Formula  Space group  Theory  Average volume per atom [Å^3/atom]
Sn<sub>2</sub>Ge<sub>4</sub>SiC  Fmm2  HSE03  22